First-principles data

## NbPd8 (I4/mmm)
hybrid DFT (HSE06) results
computed band gap: 0.00 eV

## MgRuIrGe (F-43m), (110) surface, 8.5 Å film
MS1 results
work function: 4.46 eV

## Al3Ca3Ge2Pd (P-62m), (10-10)-oriented surface, 12.0 Å film
DFT-PBEsol results
work function: 3.03 eV

## Pt6Ge3Si (C2/m), neutral Ge-on-Pt antisite (next to 3 Ge, 5 Pt and 2 Si), 30-atom cell
hybrid DFT (HSE06) results
density of states within about 0.4 eV of the Fermi level: 0.268 states/eV per atom